PBEsol gives Cd₃PBi (#25) a density of states within about 0.2 eV of the Fermi energy of 0.243 states/eV per atom.
PBE predicts that Si₂CGe (#31) (-2.25% (001) biaxial strain, out-of-plane dimension fixed) has a density of states within about 0.2 eV of the Fermi energy of 0.129 states/eV per atom and a mean biaxial stress (tension positive) of -6.532 GPa.
PBEsol gives CdZn₂As₂ (#111) (remark: doubtful) a density of states within about 0.2 eV of the Fermi energy of 0.167 states/eV per atom.
PBEsol predicts that Sb₂AlP₂As (#119) has a density of states within about 0.2 eV of the Fermi energy of 0.252 states/eV per atom.
r²SCAN predicts that indium suboxide (#224) has a density of states within about 0.2 eV of the Fermi energy of 0.422 states/eV per atom.
PBE predicts that Ga₂TeS (#123) has a density of states within about 0.2 eV of the Fermi energy of 0.336 states/eV per atom and a mean Fermi velocity ⟨vF⟩ of 9.090 10⁵ m/s.
PBEsol gives HfNiSi2 (P4/mmm) a density of states within about 0.2 eV of the Fermi energy of 0.458 states/eV per atom and a mean Fermi velocity ⟨vF⟩ of 5.174 10⁵ m/s.
revTPSS gives Ag₂Hf₂O₅ (#123) (same cell size and shape as Na₂Hf₂O₅) (remark: doubtful) a density of states within about 0.2 eV of the Fermi energy of 0.063 states/eV per atom.
LDA gives TeMoO₆ (#25) (at 6 GPa) (remark: doubtful) a density of states within about 0.2 eV of the Fermi energy of 0.123 states/eV per atom.
rSCAN gives TaNb₄N₅ (#12) a density of states within about 0.2 eV of the Fermi energy of 0.339 states/eV per atom.
PBE predicts that Sr₂HfNbO₆ (#123) has a density of states within about 0.2 eV of the Fermi energy of 0.246 states/eV per atom.
PBE predicts that rhodium germanide (#216) has a density of states within about 0.2 eV of the Fermi energy of 0.409 states/eV per atom, a mean Fermi velocity ⟨vF⟩ of 8.117 10⁵ m/s and an energy difference ΔE with respect to the Pm3̄m phase of 273.9 meV per atom.
WC gives WC-type niobium nitride (#187) (-2.4% isotropic strain within the (101̄0) plane) a density of states within about 0.2 eV of the Fermi energy of 0.122 states/eV per atom.
PBEsol predicts that Li₃Ag₂ (#123) has a density of states within about 0.2 eV of the Fermi energy of 0.320 states/eV per atom.
PBE predicts that NbW₂Ta (#10) has a density of states within about 0.2 eV of the Fermi energy of 0.740 states/eV per atom and a mean Fermi velocity ⟨vF⟩ of 5.443 10⁵ m/s.
PBE predicts that La₂Au₄AgAl (#166) (same cell size and shape as La₂Au₄AgPb) has a density of states within about 0.2 eV of the Fermi energy of 0.571 states/eV per atom.
PBEsol gives B1 gallium arsenide a density of states within about 0.2 eV of the Fermi energy of 0.542 states/eV per atom, a mean Fermi velocity ⟨vF⟩ of 9.569 10⁵ m/s and an energy relative to zinc blende of 268.4 meV per atom.
revPBE predicts that B1 indium nitride (remark: doubtful) has a density of states within about 0.2 eV of the Fermi energy of 0.016 states/eV per atom.
PBEsol predicts that hexagonal Ni₂In (at 2 GPa) (remark: doubtful) has a density of states within about 0.2 eV of the Fermi energy of 0.647 states/eV per atom.
GFN1-xTB (tight binding) gives AlB₃N₃P (#156) (at 1 GPa) a density of states within about 0.2 eV of the Fermi energy of 0.059 states/eV per atom.
WC gives NbP (P-6m2) a density of states within about 0.2 eV of the Fermi energy of 0.255 states/eV per atom and a mean Fermi velocity ⟨vF⟩ of 3.123 10⁵ m/s.
PBEsol gives IrCu₃ (#65) a density of states within about 0.2 eV of the Fermi energy of 0.548 states/eV per atom and a mean Fermi velocity ⟨vF⟩ of 5.145 10⁵ m/s.
SCAN predicts that Mg₂AsBr (#166) (at 10 GPa) has a density of states within about 0.2 eV of the Fermi energy of 0.177 states/eV per atom and a mean Fermi velocity ⟨vF⟩ of 4.052 10⁵ m/s.
PBE predicts that BeGeSb₂ (#160) has a density of states within about 0.2 eV of the Fermi energy of 0.135 states/eV per atom.